2D heterojunction of monolayer SnS₂ and polar α-In₂Se₃-structured monolayer Ga₂Se₃, 1×1-on-1×1 heterostructure, misfit strain in the polar layer, its tetrahedral side in contact, its dipole directed toward SnS₂ / optB86b-vdW (remark: not checked against measurements; rough, as the gap is nearly or fully closed) / electrostatic potential step (vacuum above minus below): 0.429 V
MgO (Fm-3m), recoiling Mg atom, bonded to 6 O, 184-atom cell at 0 K, kicked along [-1 0.09 0.76], 37° from pointing at a bonded neighbour, on a line that passes 0.5 Å from the Mg atom 2.9 Å ahead / r2SCAN molecular dynamics / farthest excursion of the struck atom (after a recoil of 11.9 eV): 1.34 Å / farthest excursion of the struck atom (after a recoil of 17.2 eV): 1.63 Å / farthest excursion of the struck atom (after a recoil of 20.6 eV): 1.79 Å / farthest excursion of the struck atom (after a recoil of 24.8 eV): 1.94 Å / farthest excursion of the struck atom (after a recoil of 29.7 eV): 2.07 Å / farthest excursion of the struck atom (after a recoil of 35.7 eV): 2.18 Å
hydroxylated β-Ga₂O₃(010) at a terminal OH coverage of 5.8 nm⁻² and a bridging OH coverage of 5.8 nm⁻², surface O atom (bonded to 2 H and Ga; 0.1 Å below the adsorbate-free surface's top heavy atom) beside intact adsorbed MoF6, coverage = 0.73/nm2 / r2SCAN ΔSCF on r2SCAN+rVV10 geometries (remark: its lab check passed, but had no case like this; at best metastable, as a reacted form is lower; a bond of the surface opens) / core-level O 1s binding energy (from the vacuum level of the adsorbate-free surface, calibrated to one measured line): 539.72 eV / core-level O 1s binding-energy shift (relative to the substrate's own line): 3.98 eV / initial-state part of the O 1s shift (relative to the substrate's own line): 2.09 eV / final-state (screening) part of the O 1s shift (relative to the substrate's own line): 1.89 eV
α-Al₂O₃, C substituting for Al adjacent to C substituting for Al (CAl–CAl), charge +4, Ci symmetry, local vibrational mode: the 2nd highest of 6, shared by the defect's C and C / HSE06 at r2SCAN's lattice (remark: its lab check passed, but had no case like this) / harmonic wavenumber: 1548 cm-1
hydrolysis of the Si–N bond in the silicon nitride cluster model SiF₃-N(SiH₃)₂ by water in aqueous solution, associative reaction in pure water with 6 more waters included explicitly / ωB97M-V/SMD//B3LYP-D4 (remark: this method missed its lab check; the vibrations don't confirm a saddle) / Gibbs energy of the first transition state relative to the separated reactants (Si-O forms, 25 °C): 33.4 kJ/mol
third intermediate in the aqueous cleavage of the Si-O bond of SiF-O at a corner of the cube Si8O12, whose other corners bear H (a cluster model of SiO2) by HF2⁻, 3 further explicit waters, etchant at 1 mol/L, associative path; at this point: adduct / B3LYP-D4/C-PCM / Si-O distance (bond to the leaving group): 1.994 Å
cubic GaP, Ga vacancy (VGa), total magnetic moment 1 μB for q = -2 and 0 μB for q = -3 / DD-r2SCAN / transition level above valence band (-2/-3): 1.19 eV / transition level below conduction band (-2/-3): 1.16 eV
AlP (F-43m) with 6.25% of the Al atoms replaced by Be (1.5×10²¹ cm⁻³), non-SOC calculation, ordered array of neutral impurities, host at its undoped r2SCAN lattice constants / DFT (r2SCAN) (remark: not checked against measurements) / dopant scattering potential for holes (rms matrix element times cell volume, between states 0.81 Å⁻¹ apart and 0.16 eV from the band edge): 37 eV Å³
Ti₂AlN (P6₃/mmc), interstitial Ga diffusion / optB86b-vdW on r2SCAN geometries (remark: not checked against measurements) / migration barrier (within the (001) plane): 0.15 eV / upper bound on the migration barrier (in all three dimensions): 8.10 eV / solution energy at the highest saddle (against bulk Ga): 1.78 eV
Al in place of Zr at the 180° domain wall on (100) in polar orthorhombic (Pca21) ZrO2, with the tetragonal pattern kept and the polar layers in register, charge -1, defect at (0, 0, 0) of the non-polar parent's cell, one defect per 51 Å² of wall / HSE06 on r2SCAN+rVV10 geometries (remark: not checked against measurements; the fixed cell favours places midway through a step; the wall is held partway through a step, so it depends on the defects' spacing; uncorrected for its images' field, which can attract the wall) / binding energy to the wall (positive if they attract): 0.096 eV
ferroelectric orthorhombic HfO₂, Lu substituting for Hf (LuHf), charge +1, spin 1, about C1 symmetry, nucleus: O with 3 Hf at 2.13 to 2.27 Å and 1 O at 2.35 Å, 4.41 Å from the atom with the most spin / DD-PBE0 on HSE06 geometries (remark: a lower, rearranged state exists; the electron may be partly the host's own) / isotropic ¹⁷O hyperfine coupling a: -24.4 MHz / axial ¹⁷O hyperfine coupling b (A∥ = a + 2b): -42.0 MHz / quadrupole coupling eQVzz/h of ¹⁷O: -8.05 MHz / net spin on the atom (in its Voronoi cell): 0.536 electrons
H-terminated Si(110) (apart from the reaction site), band of the twist of GeH2 bonded to Ge and Si (one mode per cell) at the reacting site after the step Ge2H6(g) → Ge2H5* + H* (at two bonded surface atoms (bare Si and bare Si)), slab model with a cell area of 1.3 nm² / DFT-PBEsol (remark: not checked against measurements; the product may have lower forms) / infrared intensity (per cell, field normal to the surface): 1.8 km/mol
alpha-quartz SiO2 (P3221), As on Si's site next to C on O's site, net spin 0 μB at charge -1 and 1 μB at charge -2, in a metastable form at charge -1 / DFT (r2SCAN) (remark: it has rearranged away from the named sites; one charge is never the lowest (negative U); the pair isn't bound at some charges; this method missed its lab check) / transition level above valence band (-1/-2): 5.91 eV / transition level below conduction band (-1/-2): 0.70 eV
m-ZrO₂, Mn substituting for Zr (MnZr), charge -1, spin 2, about C1 symmetry, nucleus: O with 3 Zr at 2.07 to 2.13 Å, 2.78 Å from the atom with the most spin / r2SCAN on HSE06 geometries / quadrupole coupling eQVzz/h of ¹⁷O: 1.83 MHz / net spin on the atom (in its Voronoi cell): 0.014 electrons
a-InGaZnO (In:Ga:Zn = 3:2:1), O atom (neighbours In at 2.06 Å (which has 4 O), In at 2.21 Å (5 O), In at 2.21 Å (6 O), In at 2.37 Å (6 O); 2.76 Å from the defect) at an O vacancy (charge +2; the missing O was bonded to 4 In; nearest metals In at 2.2 Å, In at 2.4 Å, In at 2.5 Å, In at 2.5 Å and In at 3.0 Å), convolved with a 1 eV broadening function, energies calibrated on the observed peak of ZnO / r2SCAN with half a core hole (remark: such values missed their lab check; a learned potential made the glass) / onset of the O K-edge absorption (where the cross-section reaches 0.25 Mb): 530.72 eV / centroid of the O K-edge absorption (over 528 to 548 eV): 538.15 eV / peak energy of the O K-edge absorption (1st of 3 peaks): 533.6 eV / peak energy of the O K-edge absorption (2nd of 3 peaks): 537.6 eV / peak energy of the O K-edge absorption (3rd of 3 peaks): 544.7 eV
reaction Ru(cyclo[CCHCHCHCH])* → Ru* + cyclo[CCHCHCHCH]* on Ru/Si-terminated CsCl-type RuSi(110) precovered with 14.4 Si per nm², periodic surface cell of 0.97 square nanometres / r2SCAN+rVV10//rev-vdW-DF2 (remark: this method puts whole depositions too far uphill; the surface itself rearranges; the layer rearranges into a higher form than its reference, and a lower one may exist; an adsorbed state may be short-lived) / reaction energy (each species adsorbed separately): 0.22 eV
In-Ga-O in the amorphous phase (In:Ga at. ratio 1:2), O atom (bonded to 1 In and 2 Ga; 3.15 Å from the defect) at interstitial H (charge +1; as a hydroxyl; nearest metals Ga at 2.4 Å, Ga at 2.5 Å, In at 2.5 Å, Ga at 2.6 Å and In at 2.8 Å) / DFT (r2SCAN) (remark: such values missed their lab check; a learned potential made the glass) / quadrupole coupling C_Q of ¹⁷O: 5.69 MHz / field-gradient asymmetry η: 0.30
1T-SnS₂-monolayer-supported In3 cluster, best structure from the search, no reaction with the substrate / DFT-PBEsol (remark: the same calculation in r2SCAN+rVV10 missed its lab check) / binding energy per atom against isolated adatoms (positive if bound): -0.15 eV / energy to detach one atom as an isolated adatom: -0.25 eV / binding energy per atom against free atoms (positive if bound): 2.43 eV
aqueous cleavage of the Si-O bond of Si(CH3)2-O in the ring Si(CH3)2O(SiH2O)3 (a cluster model of a low-k organosilicate) by water (helped by H3PO4), 3 additional explicit water molecules, 1 M etchant, direct pathway without adduct formation / PBE0-D3(BJ)/SMD//B3LYP-D4 (remark: this method missed its lab check) / Gibbs energy barrier at 25 °C (largest rise from the reactants or any minimum reached first): 104.3 kJ/mol / log10 of the Eyring rate per bond in s⁻¹ (25 °C, 1 mol/L of etchant): -5.5
diamond-cubic Ge, Co on a lattice site (CoGe), at the measured lattice, charge -2, spin 3/2, about Td symmetry, nucleus: Co with 4 Ge at 2.35 to 2.36 Å, part of the defect and with the most spin / DD-PBE0 on HSE06 geometries / net spin on the atom (in its Voronoi cell): 1.997 electrons
precursor complex in the gas-phase ligand metathesis of HfI₄ with Ga(CH₃)₃ giving Hf(CH₃)I₃ and Ga(CH₃)₂I, singlet state / ωB97X-D3(BJ) / entropy at 298 K and 1 bar relative to the separated reactants: -190.0 J/(mol K) / Hf-Ga distance (additional bond between the two reactants): 2.79 Å / Hf-Ga Mayer bond order (additional bond between the two reactants): 0.19 / Hf-C distance (additional bond between the two reactants): 2.66 Å / Hf-C Mayer bond order (additional bond between the two reactants): 0.34 / total Hirshfeld charge on the first reactant's atoms: -0.10 e
one-layer-thick 2D WSe₂, one impact of a neutral 25 eV Ar atom, incident along the normal, aimed at a point 0.1 Å from the highest W atom, on a line that passes 1.84 Å from Se at the top and 1.87 Å from Se at the top, slab at 0 K / r2SCAN molecular dynamics (remark: not checked against measurements; one trajectory, not a mean) / kinetic energy of the reflected Ar: 6.00 eV / share of its energy that the reflected Ar keeps: 24.0 % / exit angle of the reflected Ar (from the normal): 3 degrees / scattering angle of the reflected Ar (from its incident direction): 177 degrees
polar-face SiO₂/4H-SiC interface model 4, regular C-C bond with added O (charge +2; 0.9 Å into the 4H-SiC from the interface at the Si face (0001) of 4H-SiC; nearest its centre are C at 1.1 Å, C at 1.1 Å and H at 1.7 Å) in a stack / PBEsol on HSE06 geometries (remark: atoms' shifts narrowly missed their lab check; one small model of the interface; atoms move off their sites; the passivant doesn't stay bonded at the defect; a bond of the stack has broken; the named bond stays whole, and another breaks) / initial-state O 1s binding-energy shift caused by the defect (one atom 3.0 Å from the defect's centre): 1.21 eV / initial-state Si 2p binding-energy shift caused by the defect (one atom 3.2 Å from the defect's centre, the 3rd highest in value of 3 sorts there): 0.73 eV / initial-state Si 2p binding-energy shift caused by the defect (one atom 3.2 Å from the defect's centre, the 2nd highest in value of 3 sorts there): 1.26 eV / initial-state Si 2p binding-energy shift caused by the defect (one atom 3.2 Å from the defect's centre, the highest in value of 3 sorts there): 1.32 eV / initial-state O 1s binding-energy shift caused by the defect (one atom 3.2 Å from the defect's centre): 1.18 eV / initial-state Si 2p binding-energy shift caused by the defect (one atom 3.5 Å from the defect's centre): 0.68 eV
tetragonal GeO₂, Mn substituting for Ge (MnGe) / DFT (r2SCAN) / distance from the Mn atom to its nearest neighbour, O (charge 0): 1.88 Å / displacement of the Mn atom from the lattice site (charge 0): 0.00 Å